DFT results

Crystal & Symmetry & Case & Method & Formation enthalpy [eV] \\
\hline
HfMoN$_2$ & P-6m2 & neutral vacant nitrogen site (next to 3 Hf and 3 Mo), 32-atom simulation cell, with respect to the elemental phases & PET-OMat-S (machine-learned potential) & 1.6 \\